Crystal; System; Method; Remark; Result
polar o-HfO2 with 6.25% of the cations replaced by Li and 4.69% of the O sites left vacant as compensation; stress-free, one quasi-random Hf30Li2O61 cell; DFT (LDA); not checked against measurements; "unit-cell parameter a 5.140 Å; lattice parameter b 4.987 Å; lattice constant c 5.030 Å"
layered hexagonal (held flat) GaN with Gd on 33.3% of the cation sites; clamped to the wurtzite phase's (0001) plane at +2% biaxial strain, one quasi-random Ga32Gd16N48 cell; r2SCAN+rVV10; not checked against measurements; "unit-cell parameter a 3.472 Å; lattice constant c 5.091 Å"
AlN, layered hexagonal, buckling suppressed by constraint, cation-site dopants Li (8.33%) and Ti (16.7%); stress-free, one quasi-random Al36Ti8Li4N48 cell; r2SCAN+rVV10; not checked against measurements; "unit-cell parameter a 3.341 Å; lattice constant c 4.132 Å"
zinc blende AlN with Be on 25% of the cation sites and Sn on 25% of the cation sites; stress-free, one quasi-random Al24Be12Sn12N48 cell; DFT-r2SCAN; not checked against measurements; unit-cell parameter a 4.424 Å